First-principles data

| Formula | Space group | Case | Theory | Remark | Result |
|---|---|---|---|---|---|
| Ca2GeO4 | Pnma | interstitial O | r2SCAN with HSE06 band edges | - | unpaired electrons (charge +2) 0.00; unpaired electrons (charge +1) 1; unpaired electrons (charge 0) 0.00; unpaired electrons (charge -1) 1; unpaired electrons (charge -2) 0.00 |
| stannite Cu2CdSnS4 | I-42m | Eu on Cd's site | r2SCAN with HSE06 band edges | - | unpaired electrons (charge 0) 7 |
| Cd2TeSe | I-42d | Te on Cd's site | r2SCAN+rVV10 with HSE06 band edges | - | unpaired electrons (charge +2) 0.00; unpaired electrons (charge +1) 1; unpaired electrons (charge 0) 0.00; unpaired electrons (charge -1) 1 |
| hexagonal InGaO3 | P6_3/mmc | magnesium-on-gallium substitution (Mg(Ga)) | r2SCAN with HSE06 band edges | - | unpaired electrons (charge +1) 0.00; unpaired electrons (charge 0) 1; unpaired electrons (charge -1) 0.00 |
| orthorhombic indium vanadate | - | silicon-on-vanadium substitution (Si(V)) | r2SCAN with HSE06 band edges | further charges may be stable | unpaired electrons (charge 0) 1; unpaired electrons (charge -1) 0.00 |
| AgMg2GaS4 | I-42m | Mn on Mg's site | r2SCAN with HSE06 band edges | Its formation energy is below zero at every Fermi level, so either the crystal takes up this defect in bulk, or a competing phase that would limit it isn't listed | unpaired electrons (charge +1) 4; unpaired electrons (charge 0) 5 |
| β-yttrium pyrosilicate | - | vacant silicon site (Vac(Si)) | r2SCAN with HSE06 band edges | further charges may be stable | unpaired electrons (charge +1) 1; unpaired electrons (charge 0) 0.00; unpaired electrons (charge -1) 1; unpaired electrons (charge -2) 0.00; unpaired electrons (charge -4) 0.00 |
| Ag2InGaTe4 | I-4 | vanadium-on-gallium substitution | r2SCAN+rVV10 with HSE06 band edges | further charges may be stable | unpaired electrons (charge 0) 2; unpaired electrons (charge -1) 3 |